Simulation summary

- amorphous InGaZnO4 cooled from the melt at 270 K/ps, O atom (of those within 4 Å) whose 1s level changes most at an O vacancy (charge +2): LAK with a full core hole on r²SCAN geometries (remark: such values missed their lab check; a learned potential made the glass; some sites aren't minima in HSE06; some sites include a lasting rearrangement of the glass) centre of gravity of the oxygen K-edge absorption spectrum in the range 528–548 eV (broadened by 1 eV, calibrated to the experimental ZnO peak), mean for the 4 sites with 2 In and 1 Ga nearest neighbours 538.40 eV, centre of gravity of the oxygen K-edge absorption spectrum in the range 528–548 eV (broadened by 1 eV, calibrated to the experimental ZnO peak), mean for the 3 sites with 2 In and 2 Zn nearest neighbours 538.36 eV, centre of gravity of the oxygen K-edge absorption spectrum in the range 528–548 eV (broadened by 1 eV, calibrated to the experimental ZnO peak), mean for the 6 sites with 1 In and 2 Ga nearest neighbours 538.44 eV, centroid of the O K-edge X-ray absorption spectrum between 528 and 548 eV, broadened by 1 eV, aligned to the experimental peak of ZnO and averaged over the 5 sites where O is coordinated by 1 In, 1 Ga and 2 Zn 538.43 eV, mean shift of the O K-edge absorption onset relative to the same atom in the defect-free structure (34 sites) -0.15 eV, O K-edge absorption onset shift relative to the same atom without the defect, minimum over 34 sites -1.46 eV